At the r2SCAN+D4 level, MoHg₃O₄ (C2/m) shows an enthalpy of formation of -1.18 eV/atom.
At the r2SCAN+rVV10 level, ordered TiSn₀.₅Ge₀.₅O₃ (R3) shows an enthalpy of formation of -2.54 eV/atom.